| formula | symmetry | case | functional | remark | result | expt. |
|---|---|---|---|---|---|---|
| TiMoIr3Co3 | P-4m2 | ε_biax = -1% in the (001) plane | PET-MAD-S 1.6 (machine-learned potential) | - | volume per atom 12.8 Å³/atom | - |
| Ti2TaVSi4 | Pmmm | - | RPBE | doubtful: it includes the strain energy of another functional's geometry | formation energy from the elements -0.34 eV per atom | - |
| face-centered cubic platinum | - | - | LDA | - | mean density of states in a window of roughly ±0.2 eV centred on E_F 1.750 states/eV per atom; Fermi-surface average of v_F 4.435 10⁵ m/s; G_Hill 66.82 GPa; polycrystalline Young's modulus (Hill) 186.7 GPa; second-order elastic constant C11 371.2 GPa; second-order elastic constant C12 268.8 GPa | shear modulus 61 GPa (fcc), Young's modulus 169 GPa (fcc, 293 K, dynamic), C11 346.7 GPa (fcc, 298 K), C12 250.7 GPa (fcc, 298 K) |
| YLuTa2O8 | P2 | - | PBE | - | minimum first-shell distance around O 1.889 Å | - |
| Hf2WTiO8 | Pm | - | PBEsol | - | magnetization M 0.06 μ_B/atom | - |
| ZrPtS4 | P2/m | +1.5% biaxial strain in the (100) plane, other dimensions held | rev-vdW-DF2 | - | hole effective mass (harmonic mean over directions) 0.605 m₀; strain-induced change in total energy 3.983 meV/atom; average in-plane stress (tensile positive) 2.171 GPa | - |
| Cs2Se (cesium selenide) | P63/mmc | at p = 0.5 GPa | PET-OMAD-S (machine-learned potential) | - | lowest ω_opt(Γ) (< 0 if imaginary) 36.26 cm-1 | - |
| α-selenium monobromide | - | ε_biax = +1.6% in the (010) plane | rev-vdW-DF2 | - | calculated band gap 0.84 eV | - |
| MnV2O6 (manganese metavanadate) | C2/m | at p = 16 GPa | HSE06 | - | highest spin magnetic moment among all atomic sites 4.328 Bohr magnetons | - |
| In2Ga5As7 | Cm | ordered, space group Cm, 33% unlike pairs | PET-MAD-S 1.6 (machine-learned potential) | - | formation energy from the elements -0.41 eV per atom | - |
| HfGeO4 (hafnium germanate) | P-4m2 | - | revPBE | - | electron effective mass 0.25 m₀ | - |
| PtSe2 (platinum diselenide) | - | free-standing 2D crystal, biaxial strain ε_∥ = -2% | PBE | - | calculated band gap 1.29 eV | - |